RhB (P63/mmc, no. 194), (10-13)-oriented surface
functional: DFT-r2SCAN
vacuum work function: 4.75 eV

laffittite (AgHgAsS3), (010)-oriented surface
functional: r2SCAN+rVV10
surface energy: 0.41 J m⁻²

BaZn2Ge2 (I4/mmm, no. 139)
functional: DFT-r2SCAN
G-modulus: 39 GPa
E: 97 GPa

FeTaO4 (P2/c, no. 13)
functional: DFT-HSE06
computed minimum vertical gap between the valence and conduction bands: 3.69 eV
computed Eg (with SOC): 3.66 eV

Zr2AlC MAX phase
functional: phonons alone in r2SCAN, at 300 K
electron λ_mfp (300 K, r2SCAN, any SOC correction applied): 8.5 nm
phonon-limited electrical resistivity at 300 K: 23.47 μΩ-cm

CaSc3AsSe3 (Pm-3m, no. 221), wavelength: 555, thickness: 200
functional: DFT-PBEsol
lowest principal plasma energy: 4.36 eV
ratio of the second-largest to the largest principal plasma energy: 1
reflectance at 555 nm: 25 %
localized surface plasmon resonance quality factor −ε1/ε2 at 555 nm: 0.00
color coordinate L*: 57
CIELAB a*: -3

Cu2ZnGeSe2S2 (C2)
functional: the Bethe-Salpeter equation for an X-ray absorption spectrum (on r2SCAN's bands)
S K-edge XANES first-peak cross section (BSE): 0.18 Mb

Mg2HgZnSe4 (I-42m)
functional: r2SCAN+rVV10
mass per unit volume: 5.09 g/cc
formation energy ΔEcp relative to the most competing phases: 26 meV atom⁻¹
E_coh: 3.08 eV/atom

Sc6SbSe4 (Cmcm, no. 63)
functional: Meep, on r2SCAN
polarization extinction ratio (PER) of the wire grid at 365 nm: 15.1 dB
wire-grid transmittance T at λ = 365 nm: 69 %

Ag3Pb2Cl7 (Cmc21, no. 36)
functional: r2SCAN, static, by perturbation theory
max. static d_eff (all polarizations parallel): 2.69 pm/V
static Kurtz–Perry effective NLO coefficient dKP: 1.71 pm/V

Li3Cu2W4O16 (P1, no. 1)
functional: r2SCAN+U
total magnetic moment per atom: 0.00 Bohr magnetons per atom

Nb2Te9 (P-1, no. 2)
functional: r2SCAN+rVV10
G-modulus: 10 GPa
E: 25 GPa